Simulation summary

We ran r²SCAN on interstitial H near the interface of SiO2 on Si(001) (2.7 Å into the amorphous SiO2 from interface 1, bonded to 1 O at charge +1, bonded to 1 Si at charge -1, Fermi level at the VBM of Si, against H2 molecules) (remark: one site in one model; its depth differs with its charge; not checked against measurements) and found that its formation energy (charge +1) is 1.29 eV.

We ran optB88-vdW//rev-vdW-DF2 on Al(CH3CH(CH2)CH3)(acac) adsorbed on Al/Cu-terminated η2-CuAl(001) (axes b < c < a) (acac: acetylacetonate) (remark: the same calculation in rev-vdW-DF2 missed its lab check) and found that its formation energy (against Al(s), CH4(g), H2O(g) and H2(g)) is 3.19 eV.

When N_O near the a-HfO2/a-InGa3Zn2O8 interface (5.5 Å into the amorphous HfO2 from interface 1, at a site bonded to 4 Hf, Fermi level at the VBM of amorphous InGa3Zn2O8, against N2 molecules and O2 molecules) is calculated with r²SCAN (remark: one site in one model; includes a wider rearrangement of the stack; not converged with the cell's size; not checked against measurements), the formation energy (charge +5) is -2.42 eV and the formation energy (charge +4) is -1.23 eV.

We ran optB88-vdW//rev-vdW-DF2 on an adsorbed H atom on Si-terminated tetragonal MoSi2(112) in the presence of preadsorbed I (6.5 atoms nm⁻²) (1.24 nm² cell) (remark: the same calculation in rev-vdW-DF2 missed its lab check on clean surfaces; the surface itself rearranges; the layer rearranges into a lower form than its reference) and found that its formation energy (against H2(g)) is -0.01 eV and its change in adsorption energy from the clean surface (positive if weaker) is 0.52 eV.

We ran HSE06 (relaxed in HSE06) on an interstitial O2 molecule in amorphous In-Ga-Zn oxide (In:Ga:Zn = 2:1:2) (mean over sites beside voids, Fermi level at the conduction band minimum, against O2 gas) (remark: a learned potential made the glass; not checked against measurements, and a related check on crystals missed; without dispersion) and found that its formation energy (charge -2) is 0.16 eV.

We ran HSE on a Si vacancy near the interface of SiO2 on 4H-SiC(1-100) (3.7 Å into the 4H-SiC from interface 1, at a site bonded to 4 C, Fermi level at the VBM of 4H-SiC, against Si) (remark: one site in one model; the defect moves or rebonds away from this site; not checked against measurements) and found that its formation energy (charge +2) is 4.21 eV, its formation energy (charge +1) is 5.41 eV and its formation energy (charge 0) is 7.38 eV.

We ran optB88-vdW//rev-vdW-DF2 on CH2CHCHC on a C54 TiSi2(131) surface terminated by both Si and Ti atoms (indexed with a < b < c) (remark: the same calculation in rev-vdW-DF2 missed its lab check) and found that its formation energy (against CH4(g) and H2(g)) is 3.24 eV.

We ran optB88-vdW//rev-vdW-DF2 on SiHI2 adspecies on the Si termination of Mo5Si3(110) (remark: the same calculation in rev-vdW-DF2 missed its lab check) and found that its formation energy (against HI(g), SiH4(g) and H2(g)) is -3.27 eV.

When OH* on CH2CHCH2-precovered Ir(111), 2.9 CH2CHCH2 nm⁻² (1.03 nm² cell) is calculated with r2SCAN+rVV10//rev-vdW-DF2 (remark: the same calculation in rev-vdW-DF2 missed its lab check on clean surfaces), the formation energy (against H2O(g) and H2(g)) is -0.03 eV and the change in adsorption energy from the clean surface (positive if weaker) is -0.12 eV.

When BHOC(CF3)(CHC(CF3)(O)) adsorbed on the Rh (100) facet is calculated with optB88-vdW//rev-vdW-DF2 (remark: the same calculation in rev-vdW-DF2 missed its lab check; some starts fell apart, so it may be short-lived), the formation energy (against BH3(g), H2O(g), CH4(g), HF(g) and H2(g)) is 5.60 eV.

When an O vacancy near the interface of orthorhombic HfO2(100) on amorphous SiO2 (4.6 Å into the amorphous SiO2 from interface 2, at a site bonded to 2 Si, Fermi level at the VBM of orthorhombic HfO2, against O2 molecules) is calculated with r²SCAN (remark: one site in one model; not checked against measurements), the formation energy (charge +1) is 5.34 eV and the formation energy (charge 0) is 5.39 eV.

We ran HSE on extra Zn atom at an interstitial site near the amorphous HfO2/amorphous In3GaZn2O8 interface (0.2 Å into the amorphous HfO2 from interface 2, bonded to 4 O at charge +2, Fermi level at the VBM of amorphous In3GaZn2O8, against hcp Zn) (remark: one site in one model; a hybrid's energy for a metal is a doubtful reference; not checked against measurements) and found that its formation energy (charge +2) is -4.39 eV.

We ran HISS on F interstitial in amorphous In2O3 (at a site where it rests at charge -1 as a fluoride ion, with F bonded to In at 2.21 Å, In at 2.22 Å, In at 2.44 Å, Fermi level at the conduction band minimum, against ½F2) (remark: a learned potential made the glass; not checked against measurements; one site in one model) and found that its formation energy (charge -1) is -3.63 eV.

We ran HISS on Ga_Si near the a-SiO2/a-InGaZnO4 interface (5.7 Å into the amorphous SiO2 from interface 2, at a site bonded to 4 O, Fermi level at the VBM of amorphous InGaZnO4, against α-Ga and Si) (remark: one site in one model; a hybrid's energy for a metal is a doubtful reference; not checked against measurements) and found that its formation energy (charge +1) is 4.52 eV, its formation energy (charge 0) is 6.53 eV and its formation energy (charge -1) is 7.77 eV.

We ran r²SCAN on an O vacancy near the interface of HfO2/SiO2 on Si(001) (0.9 Å into the amorphous HfO2 from interface 3, the second interface of SiO2 with HfO2, at a site bonded to 2 Hf + 1 Si, Fermi level at the VBM of Si, against O2 molecules) (remark: one site in one model; includes a wider rearrangement of the stack; its rebonding leaves an atom further out short of a bond; not converged with the cell's size; a lower structure may be missing; not checked against measurements) and found that its formation energy (charge +2) is 5.17 eV.

We ran optB88-vdW//rev-vdW-DF2 on an adsorbed H atom on the Si-terminated NbSi2(10-12) surface precovered with 13.7 F atoms/nm² (1.53 nm² cell) (remark: the same calculation in rev-vdW-DF2 missed its lab check on clean surfaces; the surface itself rearranges; may include a further rebuilding of the surface) and found that its formation energy (against H2(g)) is -0.31 eV and its change in adsorption energy from the clean surface (positive if weaker) is 0.11 eV.